Calculated properties

non-crystalline SiO$_2$ with 4.1 surface OH groups per square nanometer, reaction [CHO2]* + Ru(EtCp)2 → EtCp* + [CHO2]Ru(EtCp) (Ru(EtCp)2 = bis(ethylcyclopentadienyl)ruthenium) at a full inhibitor layer of HCOOH (bound by HCOOH + OH* → CHO2* + H2O; 4.1 per nm²), less one molecule per cell,, 1.45 nm² periodic slab model
functional: r2SCAN+rVV10
remark: not checked against measurements; from a constrained structure, not a true saddle; one patch of a glass that a learned potential made; the constraint may raise the top; the slab has a lower form
transition-state energy relative to the separated reactants: 2.73 eV
ΔE‡ (from the adsorbed state): 3.61 eV

organosilica glass (SiCOH) with equimolar CH3 and Si (model composition Si$_{22}$C$_{22}$O$_{33}$H$_{66}$), reaction Si-O + NH3 → Si-NH2 + H-O of one molecule with one Si-O bond, scissile bond of 1.63 Å chosen to give a low-energy transition structure, attacked Si center bearing 3 O and 1 C, departing O 2-fold coordinated by Si with a bond angle of 140°
functional: r2SCAN on r2SCAN+rVV10 geometries
remark: barely checked against measurements; the glass is a bond-switching model; probably about 0.2 eV too low, to judge by coupled cluster on molecules
energy of the transition state with respect to the separated reactants (free molecule and glass): 1.24 eV

bare Ru(0001), reaction HfCp(NMe2)3 → C11H22HfN3* + H* (by C-H scission; HfCp(NMe2)3 = (cyclopentadienyl)tris(dimethylamido)hafnium) at a full inhibitor layer of ethanol (bound by EtOH → C2H5O* + ½ H2; 5.7 per nm²), less one molecule per cell,, 1.57 nm² cell
functional: rev-vdW-DF2//r2SCAN+rVV10
remark: not checked against measurements; an unconfirmed saddle; the inhibitors move aside, over an unknown barrier
transition-state energy relative to the separated reactants: 0.62 eV
ΔE‡ (from the adsorbed state): 1.21 eV
change in transition-state energy on inhibition, inhibited minus uninhibited, most favourable site on each surface: 2.95 eV

bare W(110), reaction Hf(NEtMe)4 → C12H31HfN4* + H* (by C-H scission; Hf(NEtMe)4 = tetrakis(ethylmethylamido)hafnium) at a full inhibitor layer of (dimethylamino)trimethylsilane (bound by SiMe3(NMe2) → SiC5H14N* + ½ H2; 2.0 per nm²), 1.48 nm² cell
functional: rev-vdW-DF2//r2SCAN+rVV10
remark: not checked against measurements; the inhibitors move aside, over an unknown barrier
transition-state energy relative to the separated reactants: 0.77 eV
change in transition-state energy on inhibition, inhibited minus uninhibited, most favourable site on each surface: 3.60 eV
ΔE$_{rxn}$ (separated reactants → adsorbed products): -0.30 eV

amorphous Si3N4 with 4.3 NH2 and 4.3 NH per nm², reaction Mo(CO)6 → MoC6O6(NH2)* (in which the surface's Si-N bond parts, with what it took from the surface in brackets) at a full inhibitor layer of butyltrihydroxysilane (bound by Si(nBu)(OH)3 + NH2* → SiC4H11O3* + NH3; 3.4 per nm²), 1.16 nm² cell
functional: ωB97M-V//r2SCAN+rVV10
remark: not checked against measurements; from a constrained structure, not a true saddle; its edge-sharing tetrahedra may be unusually reactive; one patch of a glass that a learned potential made; the slab has a lower form
transition-state energy relative to the separated reactants: 3.85 eV
ΔE‡ (from the adsorbed state): 4.41 eV
change in transition-state energy on inhibition, inhibited minus uninhibited, most favourable site on each surface: 2.69 eV

organosilicate glass (SiCOH) with CH3/Si = 2/3 (Si$_{27}$C$_{18}$O$_{45}$H$_{54}$ model), reaction Si-O + H2 → Si-H + H-O of one molecule with one Si-O bond, lowest-lying among such bonds considered
functional: rev-vdW-DF2 on r2SCAN+rVV10 geometries
remark: barely checked against measurements; the glass is a bond-switching model; probably about 0.2 eV too low, to judge by coupled cluster on molecules
energy of the transition state with respect to the separated reactants (free molecule and glass): 2.35 eV

non-crystalline Al$_2$O$_3$ with 7.2 surface OH groups per square nanometer, reaction O-H* + Hf(NMe2)4 → O-Hf(NMe2)3* + HNMe2 (Hf(NMe2)4 = tetrakis(dimethylamido)hafnium) at a full inhibitor layer of ethanol (bound by EtOH + OH* → C2H5O* + H2O; 5.4 per nm²), 1.11 nm² periodic slab model
functional: HSE06-D3(BJ)//r2SCAN+rVV10
remark: not checked against measurements; a surface atom is drawn up, over an unknown barrier; from a constrained structure, not a true saddle; one patch of a glass that a learned potential made; the slab has a lower form; the top may be a constrained point on the way into the layer
transition-state energy relative to the separated reactants: 0.70 eV

clean (110) surface of molybdenum, reaction [CH3S]* + MoCl5 → Cl* + [CH3S]MoCl4 at a full inhibitor layer of methanethiol (bound by MeSH → CH3S* + ½ H2; 7.8 per nm²), 1.54 nm² periodic slab model
functional: optB88-vdW//r2SCAN+rVV10
remark: not checked against measurements; from a constrained structure, not a true saddle
transition-state energy relative to the separated reactants: -0.20 eV

Cu$_2$O(100) with 5.6 bridging OH/nm² (model of native copper oxide), reaction Ru(tmm)(CO)3 → Ru(tmm)(CO)2* + CO (Ru(tmm)(CO)3 = tricarbonyl(trimethylenemethane)ruthenium) at a full inhibitor layer of butanethiol (bound by BuSH + OH* → C4H9S* + H2O; 5.6 per nm²), less one molecule per cell,, 1.43 nm² periodic slab model
functional: rev-vdW-DF2//r2SCAN+rVV10
remark: not checked against measurements; from a constrained structure, not a true saddle
transition-state energy relative to the separated reactants: 3.60 eV
ΔE‡ (from the adsorbed state): 4.08 eV
change in transition-state energy on inhibition, inhibited minus uninhibited, most favourable site on each surface: 2.68 eV

non-crystalline InGaZnO$_4$ with 6.9 surface OH groups per square nanometer, reaction O-[C3H9Si]* + Hf(NMe2)4 → O-Hf(NMe2)3* + [C3H9Si]NMe2 (Hf(NMe2)4 = tetrakis(dimethylamido)hafnium) at a full inhibitor layer of (dimethylamino)trimethylsilane (bound by SiMe3(NMe2) + H* → SiC3H9* + C2H7N; 3.4 per nm²), less one molecule per cell,, 1.16 nm² periodic slab model
functional: r2SCAN+rVV10
remark: not checked against measurements; one patch of a glass that a learned potential made; the slab has a lower form
transition-state energy relative to the separated reactants: 1.65 eV
ΔE‡ (from the adsorbed state): 2.45 eV
ΔE$_{rxn}$ (separated reactants → adsorbed products): 1.09 eV
ΔE$_r$ for non-interacting reactants going to non-interacting products: -0.02 eV

clean TiN(100) surface, reaction Mo(C6H6)2 → C12H11Mo* + H* (by C-H scission, on the surface's metal atoms) at a full inhibitor layer of butanethiol (bound by BuSH → C4H9S* + ½ H2; 5.6 per nm²), 1.78 nm² periodic slab model
functional: rev-vdW-DF2//r2SCAN+rVV10
remark: not checked against measurements; a structure isn't fully relaxed; from a constrained structure, not a true saddle; the inhibitors move aside, over an unknown barrier; the reference layer relaxed to a lower form
transition-state energy relative to the separated reactants: 6.87 eV
change in transition-state energy on inhibition, inhibited minus uninhibited, most favourable site on each surface: 6.39 eV

non-crystalline HfO$_2$ with 6.7 surface OH groups per square nanometer, reaction O-[C5H13O2Si]* + MoO2Cl2 → O-MoO2Cl* + [C5H13O2Si]Cl* at a full inhibitor layer of trimethoxy(propyl)silane (bound by Si(nPr)(OMe)3 + H* → SiC5H13O2* + CH4O; 2.5 per nm²), less one molecule per cell,, 1.19 nm² periodic slab model
functional: HSE06-D3(BJ)//r2SCAN+rVV10
remark: not checked against measurements; one patch of a glass that a learned potential made
transition-state energy relative to the separated reactants: -0.10 eV
ΔE‡ (from the adsorbed state): 1.54 eV
ΔE$_{rxn}$ (separated reactants → adsorbed products): -1.09 eV